formula & space group & case & method & remark & Zr 3d XPS binding energy shift from the pristine host (initial-state approximation, one atom 3.3 Å away from the defect center) [eV] \\
\hline
ordered Hf$_{0.5}$Zr$_{0.5}$O$_2$ & No. 7 & Al-for-Zr substitution next to the O vacancy, polar orthorhombic, layer-by-layer Hf/Zr ordering on (001), defect charge +1, O site (nearest neighbors: 2 Zr at 2.04–2.16 Å, 1 Hf at 2.13 Å) & r²SCAN & such values missed their lab check, which had only other elements & 0.09 \\